Task: estimate the r²SCAN shifted to the HSE06 gap result for trigonal O8 P2 Pu1 Rb2 (P-3).
Answer: refractive index at long wavelengths 1.62, electronic permittivity 2.62, refractive index at 589 nm 1.64, birefringence at long wavelengths 0.012, birefringence at 589 nm 0.012 and Abbe number 33

Task: estimate the r²SCAN+rVV10 shifted to the HSE06 gap result for K2TlInTe4 (I-42m).
Answer: refractive index at long wavelengths 2.88, electronic permittivity 8.32, refractive index at 589 nm 4.05, birefringence at long wavelengths 0.373, birefringence at 589 nm 0.275 and onset of direct absorption at 1 per μm 1.89 eV

Task: estimate the r²SCAN+rVV10 shifted to the HSE06 gap result for trigonal Br2 O2 Rb2 (P-3m1).
Answer: refractive index at long wavelengths 1.56, electronic permittivity 2.43, refractive index at 589 nm 1.60, birefringence at long wavelengths 0.045, birefringence at 589 nm 0.034 and Abbe number 15

Q: What does r²SCAN shifted to the HSE06 gap+SOC give for orthorhombic Pb1 Ra2 Se3 (Immm)?
A: The refractive index at long wavelengths is 2.66, the electronic permittivity is 7.07, the refractive index at 589 nm is 3.37, the birefringence at long wavelengths is 0.185, the birefringence at 589 nm is 1.044 and the onset of direct absorption at 1 per μm is 2.17 eV.

Task: estimate the r²SCAN+rVV10 shifted to the HSE06 gap result for trigonal Li2 Se2 Zn1 (P3m1).
Answer: refractive index at long wavelengths 2.34, electronic permittivity 5.48, refractive index at 589 nm 2.48, birefringence at long wavelengths 0.020, birefringence at 589 nm 0.022 and onset of direct absorption at 1 per μm 2.62 eV

Q: What does r²SCAN+U shifted to the HSE06 gap give for monoclinic Ba2 Co1 O6 Ti1 (C2/m)?
A: The refractive index at long wavelengths is 2.34, the electronic permittivity is 5.49, the refractive index at 589 nm is 2.82, the birefringence at long wavelengths is 0.187, the birefringence at 589 nm is 0.816 and the onset of direct absorption at 1 per μm is 2.08 eV.

Q: What does r²SCAN+rVV10 shifted to the HSE06 gap give for triclinic C₁₉H₁₁N₃ (P-1)?
A: The refractive index at long wavelengths is 2.00, the electronic permittivity is 4.01, the refractive index at 589 nm is 2.34, the birefringence at long wavelengths is 0.764, the birefringence at 589 nm is 1.418 and the onset of direct absorption at 1 per μm is 2.51 eV.

Task: estimate the r²SCAN shifted to the HSE06 gap result for cubic Al1 Ba2 S6 U1 (Fm-3m).
Answer: refractive index at long wavelengths 2.59, electronic permittivity 6.71, refractive index at 589 nm 3.01, onset of direct absorption at 1 per μm 2.11 eV, calculated onset above band gap 0.50 eV and onset of direct absorption at 10 per μm 2.44 eV

Task: estimate the r²SCAN+rVV10 shifted to the HSE06 gap result for Na3PrY2Te6 (C2/m).
Answer: refractive index at long wavelengths 2.61, electronic permittivity 6.82, refractive index at 589 nm 2.96, birefringence at long wavelengths 0.163, birefringence at 589 nm 0.298 and onset of direct absorption at 1 per μm 2.79 eV

Q: What does r²SCAN shifted to the HSE06 gap give for MgGaAs (C2)?
A: The refractive index at long wavelengths is 3.93, the electronic permittivity is 15.5, the refractive index at 589 nm is 4.01, the birefringence at long wavelengths is 0.933, the birefringence at 589 nm is 2.501 and the onset of direct absorption at 1 per μm is 0.69 eV.

Q: What does r²SCAN shifted to the HSE06 gap give for AgAlS2 (R3m)?
A: The refractive index at long wavelengths is 2.55, the electronic permittivity is 6.50, the refractive index at 589 nm is 2.69, the birefringence at long wavelengths is 0.214, the birefringence at 589 nm is 0.260 and the Abbe number is 13.
As measured, AgAlS2 (chalcopyrite, I-42d) has a refractive index of 2.3.

Q: What does r²SCAN+rVV10 shifted to the HSE06 gap give for stibioclaudetite (SbAsO3) (P21/c)?
A: The refractive index at long wavelengths is 2.07, the electronic permittivity is 4.28, the refractive index at 589 nm is 2.13, the birefringence at long wavelengths is 0.076, the birefringence at 589 nm is 0.087 and the Abbe number is 24.

Q: What does r²SCAN shifted to the HSE06 gap give for BaNiUS3 (Cmcm)?
A: The refractive index at long wavelengths is 3.13, the electronic permittivity is 9.79, the refractive index at 589 nm is 3.27, the birefringence at long wavelengths is 0.478, the birefringence at 589 nm is 0.419 and the onset of direct absorption at 1 per μm is 1.07 eV.

Q: What does r²SCAN shifted to the HSE06 gap give for BaCa2(AsO4)2 (R-3)?
A: The refractive index at long wavelengths is 1.79, the electronic permittivity is 3.20, the refractive index at 589 nm is 1.81, the birefringence at long wavelengths is 0.002, the birefringence at 589 nm is 0.002 and the Abbe number is 54.

Q: What does r²SCAN+U shifted to the HSE06 gap give for orthorhombic triuranium octaoxide (U₃O₈) (Cmcm)?
A: The refractive index at long wavelengths is 2.17, the electronic permittivity is 4.73, the refractive index at 589 nm is 2.26, the birefringence at long wavelengths is 0.122, the birefringence at 589 nm is 0.124 and the Abbe number is 18.

Q: What does r²SCAN+rVV10 shifted to the HSE06 gap give for rhombohedral Bi1 In1 Se3 (R3m)?
A: The refractive index at long wavelengths is 3.58, the electronic permittivity is 12.9, the refractive index at 589 nm is 4.90, the birefringence at long wavelengths is 0.009, the birefringence at 589 nm is 0.162 and the onset of direct absorption at 1 per μm is 1.46 eV.